Computed values

| Crystal | Symmetry | Functional | Result |
|---|---|---|---|
| Ac₂BaMn₂O₇ | No. 139 | r2SCAN+U | sizes of spin moments (with spin-orbit coupling, Mn) 3.52 μB; net spin moment (with spin-orbit coupling) 8.00 μB per formula unit |
| F₁₂LiRh₃Tl₂ | No. 166 | r²SCAN | hole mass (in the ab plane) 4.5 m_e; hole mass (along c) 27 m_e |
| InPd₃Zr₈ | No. 123 | r²SCAN | width of hyperbolic range 0.00 eV; mean interband ε2 from 800 to 2500 nm 37 |
| CoPt₉Sc₂ | No. 123 | r²SCAN | sizes of spin moments (with spin-orbit coupling, Co) 2.41 μB |